First-principles data

Compound	Space group	System	Method	Remark	Result
orthorhombic Al2Cu(010)	Cmmm, #65	5.8 Å thin film	PW91	-	work function Φ 4.44 eV
rhombohedral ordered In0.5Ga0.5Te(11-20)	R-3m, #166	4.3 Å thin film	DFT (r2SCAN)	-	EA 4.69 eV
rhombohedral SSb2Te2	R3m, #160	two-dimensional crystal, 1L nanosheet	DFT (LDA)	doubtful: it includes the strain energy of another functional's geometry	E_f -0.10 eV/atom
monoclinic B2CoNi(100)	P2_1/m, #11	11.1 Å thin film	DFT (LDA)	-	work function Φ 5.41 eV
monoclinic HfPtSe3Te	Pm, #6	-	PBE+D3(BJ)	-	E_f -0.71 eV/atom
InGa4PSb4	Cm	(010) surface, 4.3 Å film	PBEsol+D3(BJ)	-	theoretical minimum direct energy gap 1.313 eV
monoclinic PdSb2(001)	C2/c, #15	9.0 Å thin film	HSE03	-	work function Φ 4.64 eV
tetragonal Si2W	-	neutral Va_W, 27-atom host supercell, Si-rich regime	DFT (LDA)	-	energy of formation 2.10 eV
Al2GeSiO7	Cm	(010) surface, 11.8 Å film	HSE06@PBE	-	theoretical energy gap 4.77 eV
tetragonal CCr2NNb2	P4mm, #99	-	DFT (PBEsol)	-	a-axis lattice constant 3.039 Å; length of lattice vector c 7.216 Å; ρ_calc 7.871 g/cm^3; average nearest-neighbour interatomic distance 2.040 Å; min. internuclear distance 1.969 Å
monoclinic ordered Mg0.5Cd0.25Zn0.25O	Pm, #6	-	MACE-MPA-0 (machine-learned potential)	-	shear modulus (VRH average) 32.64 GPa; Young's modulus E in the Hill approximation 88.41 GPa; isotropic Poisson ratio (VRH) 0.354; longitudinal sound velocity vl (polycrystalline) 5.656 km/s; transverse wave speed cT in a polycrystalline solid 2.686 km/s; Debye temperature from elastic constants 379.4 K
monoclinic N5Sc4Y(100)	C2/m, #12	14.1 Å thin film	DFT (r2SCAN)	-	surface formation energy 3.12 J m⁻²
tetragonal Ge2IrNiPd2(001)	P-4m2, #115	19.1 Å thin film	DFT (r2SCAN)	-	density of states within about 0.2 eV of the Fermi energy 0.403 states/eV per atom
hexagonal CuRu3(11-20)	P-6m2, #187	8.1 Å thin film	DFT (PBE)	-	theoretical energy gap 0.00 eV
monoclinic ordered Hf0.5Zr0.5O2(010)	Pc, #7	10.0 Å thin film	HSE06@PBE	-	theoretical minimum direct energy gap 5.402 eV
ZnSiN2	R3m	(11-20) surface, 9.1 Å film	DFT (LDA)	-	theoretical energy gap 1.21 eV
orthorhombic Sb2Se3	Pnma, #62	Ge_Sb (5-fold site), site fraction 1/16	PBE+D3(BJ)	-	a-axis lattice constant 11.84 Å; b 3.967 Å; length of lattice vector c 11.18 Å; average bond length at the dopant site (5 nearest neighbors) 2.848 Å; change in average atomic volume -0.332 %
FeCoNi	P2/m	(001) surface, 18.2 Å film	DFT (PBE)	-	theoretical energy gap 0.00 eV
Ge3Si3N8	P-6	In substituting for Ge, 1 in 6	DFT (LDA)	doubtful: the moment doesn't fit the electron count, so bands are partly filled on this k-mesh	total spin moment per cell 0.673 μB; largest atomic spin magnetic moment 0.278 μB
tetragonal GaSeTeTl(100)	P4/mbm, #127	12.7 Å thin film	PW91	doubtful: it includes the strain energy of another functional's geometry	surface formation energy 0.15 J m⁻²
tetragonal CdCl8Li4Na2	I4/mmm, #139	-	SevenNet-0+D3(BJ) (machine-learned potential)	-	E_f -1.82 eV/atom
rhombohedral B2NP(11-20)	R3m, #160	7.3 Å thin film	PET-OMAD-S (machine-learned potential)	-	surface formation energy 0.81 J m⁻²
monoclinic Bi2InS2SbTe4	Pm, #6	two-dimensional crystal, 1L nanosheet	PBE+D3(BJ)	doubtful	EA 4.36 eV
rhombohedral BiCsF4	R-3m, #166	-	SevenNet-0 (machine-learned potential)	-	maximum phonon frequency at Γ (simulation cell) 410.0 1/cm